DFT results

Ho2Lu4O9 in Cm | DFT (r2SCAN) (remark: 4f moments left out) | net magnetic moment μ 0.00 Bohr magnetons per atom
Co2Ni3Zn5 in P4/mmm | DFT (r2SCAN) (remark: the magnetic order is undecided) | net magnetic moment μ 0.00 Bohr magnetons per atom
CsFeO2 in Ima2 | r²SCAN+rVV10 | net magnetic moment μ 0.00 Bohr magnetons per atom
PbBi2ZnTe5 in R3m | r²SCAN+rVV10 | net magnetic moment μ 0.00 Bohr magnetons per atom
NbV2Cl6 in P-31c | r²SCAN+U+rVV10 | net magnetic moment μ 0.00 Bohr magnetons per atom
MgTe2O5 in Pnma | HSEsol | net magnetic moment μ 0.00 Bohr magnetons per atom
Sr2Lu4ZnO9 in C2/m | DFT (r2SCAN) | net magnetic moment μ 0.00 Bohr magnetons per atom
LaYTe3 in R3m | rev-vdW-DF2 | net magnetic moment μ 0.00 Bohr magnetons per atom
zinc-blende LiBr | r²SCANh | net magnetic moment μ 0.00 Bohr magnetons per atom
WTeS in R3m | rev-vdW-DF2 | net magnetic moment μ 0.00 Bohr magnetons per atom
EuTe2 in I4/mcm | DFT-PBE | net magnetic moment μ 0.00 Bohr magnetons per atom
LaB3O6 in C2/c | hybrid DFT (HSE06) | net magnetic moment μ 0.00 Bohr magnetons per atom
Sr4CuZnW2O12 in P4/m | DFT (r2SCAN) | net magnetic moment μ 0.00 Bohr magnetons per atom
(C4H4N2)(C2Cl2) in P-1 | r²SCAN+D4 | net magnetic moment μ 0.00 Bohr magnetons per atom
MnCr2Se4 in Fd-3m | DFT (r2SCAN) | net magnetic moment μ 1.57 Bohr magnetons per atom
C2N2SF2 in P2_1/m | r²SCAN+D4 | net magnetic moment μ 0.00 Bohr magnetons per atom